{"compound": "orthorhombic tripotassium tetrathiovanadate (K3VS4)", "space_group": "Pnma, no. 62", "method": "the study of doping limits (r2SCAN+rVV10, against HSE06's band edges)", "E_CBM − E_pin for n-type doping [eV]": -0.59}
{"compound": "orthorhombic ordered Li2Hg0.25Cd0.75S2", "space_group": "Cmm2, no. 35", "method": "the study of doping limits (r2SCAN+rVV10, against HSE06's band edges)", "E_CBM − E_pin for n-type doping [eV]": 1.10}
{"compound": "LaTiO2N", "space_group": "I212121", "method": "the study of doping limits (r2SCAN, against HSE06's band edges)", "E_CBM − E_pin for n-type doping [eV]": 0.68, "p-type doping limit above the VBM [eV]": 1.57}
{"compound": "monoclinic MgIn2P4S12", "space_group": "P2, no. 3", "method": "the study of doping limits (r2SCAN+rVV10, against HSE06's band edges)", "E_CBM − E_pin for n-type doping [eV]": 0.92}
{"compound": "trigonal ZrGa2Se4", "space_group": "P3m1, no. 156", "method": "the study of doping limits (r2SCAN+rVV10, against HSE06's band edges)", "E_CBM − E_pin for n-type doping [eV]": -2.36}
{"compound": "cubic Cs4GeTe4", "space_group": "P-43n, no. 218", "method": "the study of doping limits (r2SCAN+rVV10, against HSE06's band edges)", "E_CBM − E_pin for n-type doping [eV]": -0.06}
{"compound": "monoclinic ordered InAs0.8P0.2", "space_group": "Cm, no. 8", "method": "the study of doping limits (r2SCAN, against HSE06's band edges)", "E_CBM − E_pin for n-type doping [eV]": -1.24, "p-type doping limit above the VBM [eV]": -0.51}
{"compound": "rhombohedral IrLu15O24", "space_group": "R-3, no. 148", "method": "the study of doping limits (r2SCAN, against HSE06's band edges)", "E_CBM − E_pin for n-type doping [eV]": 2.23}